Simulation summary

Calculations on cyclo[C(CH₂CH₂)CH(O)CHCHCHCH]* → cyclo[C(CHCH₂)CH(O)CHCHCHCH]* + H* on Ru(101̄5) with rev-vdW-DF2 yield a length of the breaking C-H bond in the transition state of 1.49 Å, a transition-state imaginary-mode wavenumber with immobile slab atoms, sign dropped of 866 cm⁻¹, a transition-state net Bader charge of the adsorbate of -1.14 e and a ΔE_ZPE‡ for the forward reaction of -0.19 eV.
With rev-vdW-DF2, we obtain for CH₂CHCCH(a) → CH₂CHCC(a) + H(a) on the Mo(110) facet a length of the breaking C-H bond in the transition state of 1.45 Å, a transition-state imaginary-mode wavenumber with immobile slab atoms, sign dropped of 1043 cm⁻¹, a transition-state net Bader charge of the adsorbate of -1.68 e and a ΔE_ZPE‡ for the forward reaction of -0.16 eV.
Calculations on the elementary step Rh(CH₂CHCHCH₂)* + O* → Rh(CH₂CHCHCH)* + OH* on Rh(111) with rev-vdW-DF2 yield a length of the breaking C-H bond in the transition state of 1.39 Å, a transition-state H–O distance for the bond being formed of 1.24 Å, a transition-state imaginary-mode wavenumber with immobile slab atoms, sign dropped of 1477 cm⁻¹, a transition-state net Bader charge of the adsorbate of -0.46 e and a ΔE_ZPE‡ for the forward reaction of -0.15 eV.
With rev-vdW-DF2, we obtain for the reaction Ir(EtCp)* → Ir(cyclo[C(CHCH3)CHCHCHCH])* + H* on Ir(211) a length of the breaking C-H bond in the transition state of 1.40 Å, a transition-state imaginary-mode wavenumber with immobile slab atoms, sign dropped of 544 cm⁻¹, a transition-state net Bader charge of the adsorbate of 0.08 e and a ΔE_ZPE‡ for the forward reaction of -0.13 eV.